Within PBEsol, Nb2Mo3WCr2N4 (I4mm) is found to have a calculated density of 9.738 g/cm³, an average nearest-neighbor distance ⟨d$_{NN}$⟩ of 2.077 Å, an a-axis length of 4.291 Å, a lattice constant c of 15.14 Å, an average distance between each Mo atom and its closest neighbour of 2.098 Å and an average distance between each W atom and its closest neighbour of 1.990 Å. CaSO (Imm2, orthorhombic) was studied in HSE06, where its calculated density equals 2.659 g/cm³, its average nearest-neighbor distance ⟨d$_{NN}$⟩ equals 1.877 Å, its average distance between each O atom and its closest neighbour equals 1.668 Å and its average distance between each S atom and its closest neighbour equals 1.668 Å. FeCo4Pd5PtCu (Pm) was studied in r2SCAN, where its calculated density equals 11.18 g/cm³, its average nearest-neighbor distance ⟨d$_{NN}$⟩ equals 2.632 Å, its lattice constant c equals 10.90 Å, its β (conventional cell) equals 90.00 deg, its mean Pt–neighbor distance (12 nearest neighbors) equals 2.670 Å and its mean Pd–neighbor distance (12 nearest neighbors) equals 2.668 Å. Within PBEsol, ordered Ba$_{0.25}$Sr$_{0.75}$AuSn (C2/m, monoclinic) is found to have a calculated density of 8.407 g/cm³, an average nearest-neighbor distance ⟨d$_{NN}$⟩ of 2.943 Å, an a-axis length of 18.54 Å, a unit-cell parameter b of 4.780 Å, a lattice constant c of 8.255 Å and a β (conventional cell) of 116.1 deg. Within rev-vdW-DF2, ordered In$_{0.25}$Ga$_{0.75}$S (Cm, monoclinic) is found to have a calculated density of 4.112 g/cm³, an average nearest-neighbor distance ⟨d$_{NN}$⟩ of 2.371 Å, an a-axis length of 31.87 Å, a unit-cell parameter b of 3.669 Å, a lattice constant c of 6.374 Å and a β (conventional cell) of 101.5 deg. Within r2SCAN, LuAlTa$_2$O$_8$ (P2, monoclinic) is found to have a calculated density of 8.448 g/cm³, an average nearest-neighbor distance ⟨d$_{NN}$⟩ of 1.936 Å, an a-axis length of 4.748 Å, a unit-cell parameter b of 5.648 Å, a lattice constant c of 5.072 Å and a β (conventional cell) of 90.96 deg. Ba$_2$Bi$_2$LiAgS$_2$Se$_4$ (Amm2, orthorhombic) was studied in r2SCAN, where its calculated density equals 6.159 g/cm³, its average nearest-neighbor distance ⟨d$_{NN}$⟩ equals 2.725 Å, its a-axis length equals 10.65 Å, its unit-cell parameter b equals 4.295 Å, its lattice constant c equals 13.99 Å and its mean Li–neighbor distance (4 nearest neighbors) equals 2.532 Å. Within r2SCAN, ordered Ta$_{1.5}$Nb$_{0.5}$MnIn (I4/mmm, tetragonal) is found to have a calculated density of 11.93 g/cm³, an average nearest-neighbor distance ⟨d$_{NN}$⟩ of 2.690 Å, an a-axis length of 5.902 Å, a lattice constant c of 15.59 Å, a mean Nb–neighbor distance (4 nearest neighbors) of 2.620 Å and a mean Ta–neighbor distance (4 nearest neighbors) of 2.604 Å. Within r2SCAN, LaPtSiGe (Amm2, orthorhombic) is found to have a calculated density of 8.846 g/cm³, an average nearest-neighbor distance ⟨d$_{NN}$⟩ of 2.660 Å, an a-axis length of 4.349 Å, a unit-cell parameter b of 4.397 Å, a lattice constant c of 17.07 Å and a mean Si–neighbor distance (3 nearest neighbors) of 2.481 Å. Within r2SCAN, ordered Y$_2$Mg$_3$Si$_{1.5}$Ge$_{0.5}$ (P1, triclinic) is found to have a calculated density of 3.516 g/cm³, an average nearest-neighbor distance ⟨d$_{NN}$⟩ of 2.724 Å, an a-axis length of 5.680 Å, a unit-cell parameter b of 8.203 Å, a lattice constant c of 8.205 Å and an average distance between each Si atom and its closest neighbour of 2.425 Å. Within HSE06, CdZn2STeSe (Cm) is found to have a calculated density of 5.176 g/cm³, an average nearest-neighbor distance ⟨d$_{NN}$⟩ of 2.474 Å, an a-axis length of 21.66 Å, a unit-cell parameter b of 4.183 Å, a lattice constant c of 7.237 Å and a β (conventional cell) of 109.5 deg. Within PBEsol, ordered AmAs$_{0.5}$P$_{0.5}$ (P4/mmm, tetragonal) is found to have a calculated density of 10.48 g/cm³, an average nearest-neighbor distance ⟨d$_{NN}$⟩ of 2.862 Å, a mean P–neighbor distance (6 nearest neighbors) of 2.862 Å and a mean As–neighbor distance (6 nearest neighbors) of 2.862 Å.